First-principles data

crystal & symmetry & case & theory & result \\
\hline
Al1 Cr1 N2 W2 & #99 & -1.5% biaxial strain in the (001) plane & r2SCAN & DOS near EF (about ±0.2 eV) 0.541 states/eV per atom \\
As2 Ni1 V1 & #31 & -1.6% uniaxial strain along [100] & PBE & DOS near EF (about ±0.2 eV) 0.536 states/eV per atom; spin polarization near EF -45.33 %; maximum local spin moment 0.957 μB \\
Hf2 Mo1 Si4 Zr1 & #47 & - & TPSS & DOS near EF (about ±0.2 eV) 0.560 states/eV per atom \\
O5 V1 W1 & #107 & on the lattice of HfWO5 & revPBE & DOS near EF (about ±0.2 eV) 0.341 states/eV per atom; spin polarization near EF 90.58 %; maximum local spin moment 0.937 μB \\
L12-ordered CuPt3 & - & +1.2% shear strain between [110] and [001] & LDA & DOS near EF (about ±0.2 eV) 0.773 states/eV per atom; ΔE vs. the undeformed cell 0.777 meV atom⁻¹ \\
C4 Hf1 Zr3 & #221 & - & optB88-vdW & DOS near EF (about ±0.2 eV) 0.130 states/eV per atom \\
nickeline (NiAs) & - & - & PBE & DOS near EF (about ±0.2 eV) 0.599 states/eV per atom; ħω_p (directional average) 6.379 eV; free-carrier plasma energy in the ab plane 6.343 eV; ħω_p,c 6.451 eV; ρ × λ (directional average) 8.157 10⁻¹⁶ Ω m²; basal-plane ρλ 8.371 10⁻¹⁶ Ω m² \\
La2VAlO6 & P4/mmm & - & PBEsol & DOS near EF (about ±0.2 eV) 0.215 states/eV per atom; spin polarization near EF 71.08 %; maximum local spin moment 1.112 μB \\